When Y15ThN16 [Im-3m, No. 229] is calculated with DFT-r2SCAN, the incompressibility is 171 GPa.
When a neutral Ni vacancy in WMo2Ni3Pd3 [Ama2] (Ni-rich) is calculated with DFT-r2SCAN, the E_f is 1.84 eV.
When CaCu5-type LaNi5 is calculated with DFT-r2SCAN, the rms Fermi velocity is 3.45 10⁵ m/s, the a-axis plasma frequency is 3.68 eV, the ω_p,b is 3.68 eV and the plasma frequency ω_p along c is 4.43 eV.
We ran DFT-r2SCAN on Ti3GaN [Cmcm, No. 63] and found that its modulus of rigidity is 114 GPa and its Young's modulus is 279 GPa.
When MgPtSi [Pnma] is calculated with DFT-r2SCAN, the mass per unit volume is 8.56 g/cc, the formation energy with respect to competing phases is 2 meV per atom, the cohesive energy per atom is 4.79 eV/atom and the Fermi-level density of states is 0.27 per eV per atom.
When Ba6Sr21O26 [Fm-3m] is calculated with DFT-r2SCAN (remark: the magnetic order is undecided), the maximum atomic magnetic moment μ_max is 0.03 Bohr magnetons, the μ_0M is 0.01 T and the absolute value of the spin polarization at E_F is 6 %.
We ran DFT-HSE06 on ThZr2O6 [C2/m] and found that its cell volume per atom is 14.6 Å^3/atom.
When Al5O6(AsO4) [P2/m, No. 10] is calculated with DFT-r2SCAN, the mass per unit volume is 3.43 g/cc, the formation energy with respect to competing phases is 50 meV per atom and the cohesive energy per atom is 5.91 eV/atom.